Relaxed structures from a DFT study of interstitial H near the interface of SiO2 on 4H-SiC(1-100)

They can include metastable forms and reference structures, such as a clean host or a free molecule. Learned potentials proposed many of the starting structures, and made any amorphous part.

A periodic cell (C80H5O69Si112, net moment 1 μB), relaxed in HSE06:
266
Lattice="12.3112 0 0 0 10.0772 0 -0.1149 0.7693 25.09" pbc="T T T"
Si 7.61 5.19 0.21
Si 4.513 5.271 0.201
C 1.456 7.177 0.226
C 4.585 7.181 0.182
H 3.019 10.023 0.19
Si 1.457 5.286 0.314
C 10.698 7.03 0.35
Si 10.716 5.139 0.366
C 7.636 7.019 0.508
Si 3.005 2.783 1.126
C 6.057 4.559 1.058
Si 3.023 7.754 1.133
Si 12.271 2.646 1.169
Si 6.079 2.68 1.156
Si 9.159 2.698 1.25
C 9.131 4.54 1.153
C 12.278 4.534 1.179
C 3.01 4.674 1.195
Si 12.245 7.749 1.18
Si 6.09 7.76 1.163
Si 9.175 7.755 1.193
C 3.02 9.623 1.212
C 6.138 9.644 1.21
C 12.21 9.63 1.206
C 9.173 9.652 1.215
C 1.507 2.082 2.035
C 4.526 2.096 2.012
Si 1.476 0.188 2.053
Si 4.56 0.2 2.05
Si 7.643 0.186 2.123
Si 10.707 0.182 2.119
C 7.612 2.081 2.089
C 10.721 2.077 2.083
Si 6.084 5.212 2.891
Si 9.159 5.216 2.929
C 3.022 7.135 2.928
C 6.085 7.111 2.938
C 12.259 7.098 2.944
Si 3.019 5.247 2.958
Si 12.26 5.197 2.954
C 9.191 7.112 2.964
Si 1.49 2.704 3.82
Si 4.546 2.706 3.806
Si 7.63 2.706 3.844
Si 10.72 2.703 3.844
C 1.487 4.593 3.848
C 4.559 4.594 3.815
C 7.622 4.594 3.813
C 10.707 4.589 3.825
Si 1.484 7.743 3.83
Si 4.556 7.749 3.826
Si 7.639 7.729 3.832
Si 10.727 7.73 3.847
C 1.476 9.632 3.832
C 4.565 9.639 3.828
C 7.646 9.619 3.87
C 10.717 9.619 3.87
Si 3.02 0.183 4.712
Si 6.099 0.184 4.722
Si 9.184 0.179 4.747
Si 12.259 0.183 4.733
C 3.019 2.077 4.705
C 6.088 2.078 4.697
C 9.18 2.077 4.725
C 12.26 2.079 4.715
Si 1.484 5.223 5.622
Si 4.564 5.223 5.592
Si 7.638 5.224 5.594
Si 10.718 5.223 5.602
C 1.488 7.118 5.614
C 4.564 7.119 5.602
C 7.649 7.115 5.606
C 10.728 7.113 5.619
Si 3.019 2.703 6.475
Si 6.102 2.702 6.463
Si 9.19 2.703 6.496
Si 12.255 2.705 6.487
C 3.029 4.592 6.5
C 6.099 4.589 6.469
C 9.185 4.592 6.485
C 12.248 4.594 6.502
Si 3.031 7.739 6.498
Si 6.111 7.742 6.484
Si 9.189 7.74 6.499
Si 12.26 7.74 6.509
C 3.022 9.628 6.489
C 6.11 9.629 6.49
C 9.195 9.629 6.513
C 12.261 9.628 6.505
C 4.566 2.075 7.327
C 1.474 2.077 7.359
C 7.644 2.077 7.352
C 10.731 2.086 7.399
Si 1.485 10.261 7.382
Si 4.567 10.257 7.359
Si 7.652 10.261 7.376
Si 10.733 10.264 7.402
Si 6.105 5.222 8.235
Si 3.035 5.22 8.285
Si 9.193 5.226 8.264
Si 12.244 5.224 8.283
C 3.042 7.115 8.28
C 6.128 7.114 8.25
C 9.196 7.119 8.274
C 12.257 7.116 8.292
Si 1.469 2.696 9.126
Si 4.576 2.702 9.077
Si 7.648 2.705 9.118
C 1.472 4.585 9.149
C 7.641 4.592 9.093
Si 4.606 7.729 9.146
C 4.58 9.613 9.123
C 7.667 9.63 9.146
Si 10.737 2.711 9.186
C 4.592 4.591 9.166
C 10.712 4.603 9.21
Si 1.496 7.741 9.157
Si 7.661 7.746 9.154
Si 10.716 7.746 9.187
C 1.484 9.628 9.159
C 10.744 9.636 9.18
C 3.035 2.043 9.905
C 6.095 2.066 9.949
C 9.181 2.076 10.015
Si 3.045 10.224 10.007
Si 6.115 10.261 9.991
Si 9.204 10.272 10.047
C -0.029 2.097 10.109
Si -0.036 10.271 10.089
Si 7.639 5.232 10.837
Si 1.469 5.234 10.913
C 1.507 7.124 10.931
C 4.657 7.111 10.931
C 7.671 7.131 10.937
Si 4.638 5.217 10.975
Si 10.707 5.255 11.014
C 10.701 7.15 10.993
Si 3.023 2.697 11.6
Si 6.059 2.673 11.698
C 3.022 4.585 11.732
Si 9.2 2.682 11.783
C 6.199 4.546 11.845
C 9.112 4.561 11.771
Si 3.1 7.694 11.77
Si -0.039 7.765 11.804
Si 6.168 7.803 11.832
C 3.066 9.566 11.787
C 6.13 9.676 11.756
C 9.215 9.695 11.839
Si -0.022 2.752 11.925
C 12.255 4.649 11.924
Si 9.165 7.819 11.872
C -0.025 9.627 11.887
C 4.506 2.09 12.566
C 7.594 2.119 12.623
Si 4.584 10.279 12.639
C 1.609 2.05 12.653
C 10.725 2.088 12.709
Si 1.568 10.22 12.692
Si 7.64 10.33 12.665
Si 10.757 10.294 12.795
O 8.693 4.938 13.123
O 3.269 6.921 13.221
O 12.238 7.11 13.304
Si 2.981 5.331 13.436
Si 7.154 4.441 13.501
O 6.383 7.508 13.461
O 8.967 7.567 13.502
Si 0.078 5.516 13.604
H 10.652 2.48 13.733
O 2.126 2.525 13.93
O 7.307 2.832 13.86
H 4.624 9.833 14.045
Si 3.768 2.778 14.101
O 1.557 5.242 14.179
O 1.754 9.716 14.222
O 7.605 9.727 14.181
O 4.003 4.402 14.299
Si 7.657 8.101 14.334
O 10.838 9.847 14.375
O 6.66 5.122 14.839
O 11.386 5.131 14.804
O 4.242 2.08 15.45
Si 1.797 9.001 15.668
O 2.818 7.735 15.758
O 7.677 7.828 15.929
Si 11.213 9.411 15.895
O 0.269 8.538 15.957
O 11.107 3.073 16.347
Si 11.378 4.67 16.35
Si 6.148 5.163 16.365
O 5.126 6.418 16.43
O 9.998 8.637 16.589
O 11.513 0.601 16.839
Si 4.046 7.537 16.812
O 2.326 10.092 16.756
Si 4.243 2.838 16.878
O 5.523 3.79 16.939
O 2.991 3.846 17.024
O 4.679 9.042 17.034
O 0.49 4.91 17.122
O 10.169 5.379 17.125
O 7.472 5.252 17.235
Si 8.554 8.321 17.238
Si 11.743 2.05 17.423
O 0.987 2.407 17.68
Si 3.655 10.154 17.694
Si 1.589 3.909 17.797
O 4.229 1.579 17.896
Si 8.83 5.495 18.02
O 7.868 9.601 18.006
O 3.38 7.122 18.233
O 8.727 7.107 18.331
O 11.065 2.292 18.863
O 8.883 4.35 19.179
O 3.317 9.604 19.18
O 1.926 4.312 19.322
Si 8.181 10.172 19.524
Si 3.564 8.041 19.556
O 9.777 9.813 19.573
O 7.995 1.744 19.806
O 5.082 7.85 20.039
O 12.185 8.333 20.006
Si 8.621 3.219 20.341
Si 11.375 2.255 20.454
Si 11.051 9.414 20.492
O 2.434 7.596 20.596
O 7.244 9.288 20.561
Si 1.307 4.412 20.809
O 11.775 0.739 20.858
O 0.555 5.847 20.919
O 0.237 3.221 20.965
Si 0.872 7.435 20.956
O 9.989 2.775 21.093
Si 6.276 8.055 21.108
O 7.003 6.61 21.25
O 7.843 4.114 21.485
O 10.349 8.729 21.728
O 2.486 4.19 21.93
Si 7.89 5.604 22.169
O 9.375 6.309 22.264
O 0.681 7.958 22.467
O 5.479 8.313 22.5
Si 9.636 7.828 22.796
O 8.145 8.374 23.104
O 2.944 8.994 23.167
H 7.967 9.314 23.261
Si 2.744 4.523 23.492
Si 1.399 8.798 23.631
Si 4.489 8.894 23.62
O 7.406 5.508 23.725
O 0.74 10.301 23.695
O 5.002 10.452 23.747
O 4.087 5.431 23.776
O 7.651 0.813 23.911
O 10.464 0.85 23.91
O 1.446 5.42 23.904
O 10.643 8.093 24.042
H 10.654 5.47 24.053
Si 11.961 1.027 24.581
Si 6.156 1.083 24.609
O 2.847 3.273 24.567
Si 9.07 1.206 24.658
O 12.184 2.644 24.782
O 5.976 2.691 24.771
O 9.037 2.82 24.836

A periodic cell (C80H5O69Si112, charge -1), relaxed in HSE06:
266
Lattice="12.3112 0 0 0 10.0772 0 -0.1149 0.7693 25.09" pbc="T T T"
Si 7.582 5.203 0.19
Si 4.491 5.286 0.213
C 1.431 7.181 0.219
C 4.549 7.188 0.226
H 2.999 10.019 0.19
Si 10.68 5.154 0.321
Si 1.435 5.292 0.302
C 10.605 7.044 0.283
C 7.598 7.078 0.344
Si 2.982 2.788 1.124
C 9.104 4.549 1.141
C 6.037 4.57 1.066
Si 2.993 7.759 1.14
Si 12.188 7.757 1.112
Si 6.055 2.688 1.153
Si 9.134 2.701 1.231
Si 12.242 2.656 1.155
C 12.243 4.548 1.16
C 2.982 4.677 1.197
Si 9.113 7.744 1.187
Si 6.079 7.752 1.167
C 2.991 9.629 1.216
C 6.114 9.645 1.214
C 9.146 9.646 1.207
C 12.18 9.638 1.191
Si 1.443 0.193 2.041
Si 4.54 0.202 2.044
C 1.477 2.09 2.029
C 4.501 2.101 2.016
Si 7.62 0.188 2.111
Si 10.675 0.184 2.101
C 7.59 2.084 2.085
C 10.696 2.082 2.076
Si 6.062 5.215 2.89
Si 9.134 5.216 2.916
Si 12.229 5.204 2.931
C 2.99 7.137 2.935
C 6.066 7.112 2.942
C 12.214 7.104 2.902
Si 2.992 5.251 2.954
C 9.147 7.111 2.958
Si 1.463 2.708 3.811
Si 4.521 2.708 3.802
Si 7.608 2.706 3.836
Si 10.697 2.705 3.833
C 1.456 4.598 3.841
C 4.533 4.596 3.815
C 7.601 4.593 3.812
C 10.683 4.592 3.817
Si 1.445 7.746 3.808
Si 4.534 7.749 3.82
Si 7.611 7.732 3.834
Si 10.691 7.731 3.824
C 1.447 9.635 3.824
C 4.54 9.64 3.827
C 7.624 9.622 3.868
C 10.692 9.621 3.86
Si 2.994 0.183 4.703
Si 6.077 0.185 4.716
Si 9.162 0.18 4.739
Si 12.233 0.184 4.723
C 2.992 2.079 4.702
C 6.066 2.079 4.696
C 9.159 2.078 4.722
C 12.236 2.081 4.711
Si 1.46 5.225 5.611
Si 4.544 5.225 5.587
Si 7.62 5.224 5.589
Si 10.698 5.225 5.591
C 1.461 7.12 5.601
C 4.544 7.121 5.6
C 7.629 7.116 5.61
C 10.707 7.115 5.605
Si 2.998 2.703 6.469
Si 6.083 2.702 6.457
Si 9.173 2.704 6.49
Si 12.236 2.705 6.481
C 3.008 4.594 6.496
C 6.08 4.59 6.467
C 9.169 4.593 6.482
C 12.228 4.594 6.498
Si 3.008 7.739 6.487
Si 6.091 7.742 6.481
Si 9.173 7.741 6.492
Si 12.238 7.74 6.499
C 3.002 9.629 6.485
C 6.092 9.63 6.489
C 9.179 9.63 6.511
C 12.242 9.629 6.5
C 4.546 2.075 7.325
C 7.627 2.077 7.349
C 1.455 2.078 7.359
C 10.715 2.086 7.397
Si 1.466 10.261 7.377
Si 4.548 10.257 7.354
Si 7.637 10.261 7.37
Si 10.718 10.264 7.399
Si 6.091 5.222 8.23
C 6.114 7.114 8.25
Si 3.02 5.22 8.28
Si 9.182 5.226 8.258
Si 12.231 5.223 8.277
C 3.026 7.114 8.275
C 9.186 7.119 8.27
C 12.244 7.116 8.286
Si 1.456 2.695 9.126
Si 4.561 2.701 9.075
Si 7.636 2.704 9.113
C 1.458 4.585 9.148
C 7.628 4.592 9.088
Si 4.593 7.729 9.144
Si 7.65 7.745 9.149
C 4.567 9.613 9.121
C 7.657 9.63 9.143
Si 10.726 2.71 9.184
C 4.578 4.591 9.163
C 10.702 4.602 9.208
Si 1.484 7.74 9.154
Si 10.707 7.745 9.183
C 1.473 9.627 9.158
C 10.737 9.635 9.181
C 3.022 2.043 9.908
C 6.083 2.066 9.945
C 9.17 2.075 10.011
Si 3.034 10.224 10.008
Si 6.105 10.26 9.986
Si 9.196 10.27 10.044
C -0.039 2.095 10.114
Si -0.041 10.268 10.095
Si 7.632 5.231 10.832
Si 1.462 5.232 10.914
C 1.5 7.123 10.93
C 4.649 7.109 10.931
C 7.666 7.13 10.931
Si 4.63 5.215 10.973
Si 10.702 5.252 11.011
C 10.698 7.147 10.989
Si 3.015 2.693 11.606
Si 6.053 2.673 11.694
C 3.014 4.585 11.734
Si 9.195 2.679 11.778
C 6.195 4.545 11.842
C 9.107 4.558 11.763
Si 3.094 7.694 11.771
Si -0.044 7.761 11.807
Si 6.165 7.802 11.831
C 3.064 9.565 11.787
C 6.128 9.675 11.75
C 9.215 9.694 11.835
Si -0.025 2.746 11.933
C 12.249 4.644 11.926
Si 9.163 7.817 11.863
C -0.018 9.623 11.897
C 4.503 2.089 12.566
C 7.589 2.116 12.617
Si 4.584 10.278 12.638
C 1.608 2.041 12.672
C 10.717 2.083 12.71
Si 1.579 10.207 12.723
Si 7.639 10.328 12.659
Si 10.762 10.288 12.799
O 8.692 4.934 13.115
O 3.259 6.929 13.228
O 12.225 7.101 13.305
Si 2.979 5.335 13.438
Si 7.154 4.441 13.499
O 6.389 7.51 13.458
O 8.972 7.563 13.49
Si 0.072 5.509 13.611
H 10.642 2.475 13.734
O 2.133 2.529 13.942
O 7.304 2.829 13.853
H 4.633 9.832 14.042
Si 3.777 2.784 14.107
O 1.555 5.243 14.178
O 1.824 9.688 14.246
O 7.61 9.725 14.173
O 4.01 4.409 14.289
Si 7.668 8.098 14.332
O 10.878 9.839 14.371
O 6.674 5.126 14.836
O 11.393 5.11 14.813
O 4.281 2.094 15.447
Si 1.872 8.995 15.72
O 2.875 7.718 15.879
O 7.716 7.826 15.919
Si 11.266 9.396 15.892
O 0.333 8.543 15.966
O 11.117 3.071 16.381
Si 11.406 4.664 16.37
Si 6.204 5.175 16.379
O 5.202 6.439 16.443
O 10.066 8.575 16.549
O 11.533 0.596 16.829
O 2.393 10.097 16.796
Si 4.288 2.851 16.881
O 5.566 3.804 16.939
Si 4.148 7.558 16.908
O 3.031 3.856 17.008
O 4.758 9.081 17.037
O 0.533 4.902 17.111
O 7.551 5.23 17.212
O 10.226 5.399 17.155
Si 8.614 8.328 17.218
Si 11.779 2.036 17.434
O 1.031 2.395 17.633
Si 3.73 10.164 17.739
Si 1.628 3.895 17.783
O 4.28 1.605 17.903
O 7.995 9.654 17.929
Si 8.878 5.512 18.044
O 8.757 7.124 18.323
O 3.633 7.152 18.38
O 11.148 2.263 18.891
O 8.935 4.39 19.214
O 3.436 9.629 19.227
O 1.964 4.274 19.31
O 9.875 9.827 19.546
Si 8.27 10.195 19.478
O 8.092 1.774 19.715
Si 3.791 8.1 19.715
O 0.016 8.401 19.979
Si 8.663 3.212 20.335
O 5.252 8.015 20.295
Si 11.417 2.244 20.492
O 7.308 9.363 20.453
Si 11.114 9.391 20.495
O 2.551 7.647 20.652
Si 1.348 4.423 20.797
O 11.786 0.732 20.941
O 0.65 5.884 20.868
Si 0.98 7.476 20.942
O 0.272 3.237 20.979
O 10.032 2.79 21.1
O 6.948 6.473 21.222
Si 6.599 8.108 21.384
O 7.825 4.01 21.493
O 10.441 8.54 21.636
O 2.515 4.195 21.929
Si 7.86 5.517 22.149
O 9.365 6.184 22.226
O 0.705 7.951 22.466
O 7.961 8.325 22.537
Si 9.455 7.779 22.619
O 5.539 8.251 22.677
O 2.948 9.009 23.191
Si 2.744 4.529 23.492
Si 1.405 8.806 23.625
O 7.395 5.455 23.73
Si 4.492 8.897 23.659
O 0.721 10.3 23.698
O 4.078 5.438 23.794
O 4.946 10.478 23.775
O 7.609 0.836 23.92
O 10.446 0.861 23.896
O 1.437 5.415 23.898
H 10.637 5.461 24.019
O 10.262 8.149 24.003
H 7.482 8.238 24.404
Si 11.934 1.038 24.564
Si 6.136 1.089 24.6
Si 9.031 1.186 24.628
O 2.833 3.277 24.568
O 5.935 2.701 24.779
O 12.168 2.655 24.771
O 9.031 2.807 24.833
